First-principles data

low-density a-InGaZnO4 (ρ = 5.24 g/cm³), O atom (bonded to 2 Ga and 1 Zn; 3.60 Å from the defect) at interstitial H (charge -1; as H on metal; nearest metals In at 1.7 Å, Ga at 2.7 Å, Zn at 3.0 Å, Zn at 3.3 Å and Ga at 3.5 Å); DFT-r2SCAN (remark: not checked against measurements; a learned potential made the glass; usually not the lowest form at this charge; without the cell's charged background, about 0.2 eV higher per unit of positive charge; with the core hole its sign may differ); initial-state contribution to the O 1s binding energy shift from the average over O atoms in the defect-free film 0.16 eV; initial-state ΔBE(O 1s) vs. the same atom without the defect 0.00 eV
amorphous 5:1:3 indium-gallium-zinc oxide, O atom (bonded to 2 In and 2 Zn; to 1 In and 2 Zn without the defect; 3.98 Å from the defect) at interstitial H (charge +1; as a hydroxyl; nearest metals In at 2.5 Å, In at 2.6 Å, In at 2.7 Å, In at 2.7 Å and In at 3.0 Å); DFT-r2SCAN (remark: not checked against measurements; a learned potential made the glass; without the cell's charged background, about 0.2 eV higher per unit of positive charge; with the core hole its sign may differ); initial-state contribution to the O 1s binding energy shift from the average over O atoms in the defect-free film -0.07 eV; initial-state ΔBE(O 1s) vs. the same atom without the defect 0.26 eV
amorphous In-Ga-Zn oxide (In:Ga:Zn = 1:3:2), O atom (bonded to 1 In and 3 Zn; 3.34 Å from the defect) at interstitial H (charge -1; as H on metal; nearest metals Zn at 1.7 Å, In at 1.8 Å, Ga at 2.8 Å, In at 3.2 Å and Zn at 3.2 Å); DFT-r2SCAN (remark: not checked against measurements; a learned potential made the glass; the structure isn't a minimum in HSE06; usually not the lowest form at this charge; without the cell's charged background, about 0.2 eV higher per unit of positive charge; with the core hole its sign may differ); initial-state contribution to the O 1s binding energy shift from the average over O atoms in the defect-free film -0.17 eV; initial-state ΔBE(O 1s) vs. the same atom without the defect 0.09 eV
amorphous Ga2O3, O atom (bonded to 3 Ga; 1.68 Å from the defect) at an O vacancy (charge +2; the missing O was bonded to 3 Ga; nearest metals Ga at 2.0 Å, Ga at 2.1 Å, Ga at 2.7 Å, Ga at 3.0 Å and Ga at 3.0 Å); DFT-r2SCAN (remark: not checked against measurements; a learned potential made the glass; without the cell's charged background, about 0.2 eV higher per unit of positive charge; with the core hole its sign may differ); initial-state contribution to the O 1s binding energy shift from the average over O atoms in the defect-free film 0.07 eV; initial-state ΔBE(O 1s) vs. the same atom without the defect 0.70 eV
amorphous 2:1:2 indium-gallium-zinc oxide, O atom (bonded to 3 In; 1.64 Å from the defect) at interstitial H (charge +1; as a hydroxyl; nearest metals In at 2.6 Å, Zn at 2.7 Å, In at 2.7 Å, In at 2.7 Å and In at 2.8 Å); DFT-r2SCAN (remark: not checked against measurements; a learned potential made the glass; without the cell's charged background, about 0.2 eV higher per unit of positive charge; with the core hole its sign may differ); initial-state contribution to the O 1s binding energy shift from the average over O atoms in the defect-free film 0.45 eV; initial-state ΔBE(O 1s) vs. the same atom without the defect 0.35 eV
amorphous In2O3, O atom (bonded to 3 In; 3.10 Å from the defect) at an O vacancy (charge 0; the missing O was bonded to 3 In; nearest metals In at 1.7 Å, In at 2.0 Å, In at 2.6 Å, In at 3.8 Å and In at 3.8 Å); DFT-r2SCAN (remark: not checked against measurements; a learned potential made the glass; it may ionize in a larger cell; with the core hole its sign may differ); initial-state contribution to the O 1s binding energy shift from the average over O atoms in the defect-free film 0.39 eV; initial-state ΔBE(O 1s) vs. the same atom without the defect 0.40 eV
amorphous 1:1:2 indium-gallium-zinc oxide, O atom (bonded to 1 In, 1 Ga and 2 Zn; 3.52 Å from the defect) at an O vacancy (charge 0; the missing O was bonded to 2 In and 2 Zn; nearest metals Zn at 1.7 Å, In at 1.7 Å, In at 2.3 Å, Zn at 3.0 Å and Ga at 3.5 Å); DFT-r2SCAN (remark: not checked against measurements; a learned potential made the glass; the structure isn't a minimum in HSE06; with the core hole its sign may differ); initial-state contribution to the O 1s binding energy shift from the average over O atoms in the defect-free film 0.20 eV; initial-state ΔBE(O 1s) vs. the same atom without the defect -0.02 eV
amorphous In-Ga-Zn oxide (In:Ga:Zn = 4:2:3), O atom (bonded to 2 In and 1 Ga; 2.87 Å from the defect) at interstitial H (charge +1; as a hydroxyl; nearest metals Zn at 2.3 Å, Zn at 2.4 Å, Zn at 2.8 Å, In at 2.9 Å and Zn at 2.9 Å); DFT-r2SCAN (remark: not checked against measurements; a learned potential made the glass; without the cell's charged background, about 0.2 eV higher per unit of positive charge; with the core hole its sign may differ); initial-state contribution to the O 1s binding energy shift from the average over O atoms in the defect-free film -0.11 eV; initial-state ΔBE(O 1s) vs. the same atom without the defect 0.10 eV
amorphous InGaO_x (In/Ga = 2/1), O atom (bonded to 4 In; 3.70 Å from the defect) at an O vacancy (charge +2; the missing O was bonded to 3 In and 1 Ga; nearest metals Ga at 2.1 Å, In at 2.4 Å, In at 2.6 Å, Ga at 3.2 Å and In at 3.3 Å); DFT-r2SCAN (remark: not checked against measurements; a learned potential made the glass; without the cell's charged background, about 0.2 eV higher per unit of positive charge; with the core hole its sign may differ); initial-state contribution to the O 1s binding energy shift from the average over O atoms in the defect-free film -0.04 eV; initial-state ΔBE(O 1s) vs. the same atom without the defect -0.09 eV
amorphous In-Ga oxide (In:Ga = 1:1), O atom (bonded to 1 In and 2 Ga; 2.81 Å from the defect) at an O vacancy (charge +2; the missing O was bonded to 2 In and 1 Ga; nearest metals In at 2.1 Å, In at 2.4 Å, Ga at 2.6 Å, Ga at 3.6 Å and In at 3.7 Å); DFT-r2SCAN (remark: not checked against measurements; a learned potential made the glass; includes a lasting rearrangement of the glass; without the cell's charged background, about 0.2 eV higher per unit of positive charge; with the core hole its sign may differ); initial-state contribution to the O 1s binding energy shift from the average over O atoms in the defect-free film 0.28 eV; initial-state ΔBE(O 1s) vs. the same atom without the defect 0.03 eV
amorphous 4:1:1 indium-gallium-zinc oxide, O atom (bonded to 2 In and 1 Ga; 3.07 Å from the defect) at interstitial H (charge -1; as a hydroxyl; nearest metals Ga at 2.4 Å, In at 2.6 Å, In at 2.7 Å, In at 2.8 Å and In at 3.2 Å); DFT-r2SCAN (remark: not checked against measurements; a learned potential made the glass; metals trap two of the electrons, and in HSE06 such forms are almost never as stable as charge +1; includes a lasting rearrangement of the glass; without the cell's charged background, about 0.2 eV higher per unit of positive charge; with the core hole its sign may differ); initial-state contribution to the O 1s binding energy shift from the average over O atoms in the defect-free film 0.00 eV; initial-state ΔBE(O 1s) vs. the same atom without the defect -0.02 eV
amorphous 2:3:1 indium-gallium-zinc oxide, O atom (bonded to 2 In and 1 Ga; 2.57 Å from the defect) at an O vacancy holding two H (charge 0; as two H on metals; the missing O was bonded to 1 In and 2 Ga; nearest metals Ga at 1.8 Å, In at 2.1 Å, Ga at 2.5 Å, Zn at 3.3 Å and Ga at 3.4 Å); DFT-r2SCAN (remark: not checked against measurements; a learned potential made the glass; with the core hole its sign may differ); initial-state contribution to the O 1s binding energy shift from the average over O atoms in the defect-free film -0.65 eV; initial-state ΔBE(O 1s) vs. the same atom without the defect 0.03 eV
amorphous InGaO_x (In/Ga = 3/1), O atom (bonded to 1 In and 3 Ga; 3.10 Å from the defect) at interstitial H (charge +1; as a hydroxyl; nearest metals In at 2.8 Å, Ga at 2.9 Å, In at 2.9 Å, In at 3.1 Å and In at 3.1 Å); DFT-r2SCAN (remark: not checked against measurements; a learned potential made the glass; includes a lasting rearrangement of the glass; without the cell's charged background, about 0.2 eV higher per unit of positive charge; with the core hole its sign may differ); initial-state contribution to the O 1s binding energy shift from the average over O atoms in the defect-free film 0.19 eV; initial-state ΔBE(O 1s) vs. the same atom without the defect 0.03 eV